Calculated properties

We ran harmonic transition-state theory on rev-vdW-DF2 on the dissociation of adsorbed Ru(acac)3 into adsorbed Ru(CH3C(O)CHC(CH2)O)(acac)2 and adsorbed H on Ru(0001) (acac: acetylacetonate) (remark: this method missed its lab check on barriers; an adsorbed state has a lower form, perhaps behind a barrier) and found that its log10 of the forward rate coefficient in s⁻¹ at 200 °C is 12.9, its log10 of the forward rate coefficient in s⁻¹ at 300 °C is 12.9 and its log10 of the forward rate coefficient in s⁻¹ at 400 °C is 12.9.

We ran harmonic transition-state theory on rev-vdW-DF2 on the reaction ScCpCl* → Sc(Cp)* + Cl* on Al/Sc-terminated Al3Sc(111) (remark: this method missed its lab check on barriers; the saddle has no imaginary mode on a rigid slab) and found that its log10 of the forward rate coefficient in s⁻¹ at 200 °C is 4.9, its log10 of the forward rate coefficient in s⁻¹ at 300 °C is 6.2, its log10 of the forward rate coefficient in s⁻¹ at 400 °C is 7.1 and its log10(k_rev/s⁻¹) at 300 °C, per site at unit coverages is 12.2.

When the reaction CH3C* → CH2C* + H* on Rh(211) is calculated with harmonic transition-state theory on RPBE//rev-vdW-DF2, the log10 of the forward rate coefficient in s⁻¹ at 200 °C is 5.1, the log10 of the forward rate coefficient in s⁻¹ at 300 °C is 6.4, the log10 of the forward rate coefficient in s⁻¹ at 400 °C is 7.3 and the log10(k_rev/s⁻¹) at 300 °C, per site at unit coverages is 7.8.

We ran harmonic transition-state theory on rev-vdW-DF2 on the reaction Ni(CH3CH(CH3)NC(CH3)NC(CH3)CH3)(iPr-amd)* → Ni(iPr-amd)* + CH3CH(CH3)NC(CH3)NC(CH3)CH3* on Ni-terminated δ-Ni2Si(100) (axes b < a < c) (iPr-amd: N,N'-diisopropylacetamidinate) (remark: this method missed its lab check on barriers) and found that its log10 of the forward rate coefficient in s⁻¹ at 200 °C is 11.1, its log10 of the forward rate coefficient in s⁻¹ at 300 °C is 11.4, its log10 of the forward rate coefficient in s⁻¹ at 400 °C is 11.7 and its log10(k_rev/s⁻¹) at 300 °C, per site at unit coverages is 2.4.

We ran harmonic transition-state theory on optB88-vdW//rev-vdW-DF2 on the reaction SiH3OC(CH3)(CHC(CH3)(O))* → acac* + SiH3* on Mo(321) (acac: acetylacetonate) (remark: the same calculation in rev-vdW-DF2 missed its lab check on barriers; a lower, chelated state may have been missed; it probably has a faster way to split) and found that its log10 of the forward rate coefficient in s⁻¹ at 200 °C is 11.7, its log10 of the forward rate coefficient in s⁻¹ at 300 °C is 12.0 and its log10 of the forward rate coefficient in s⁻¹ at 400 °C is 12.2.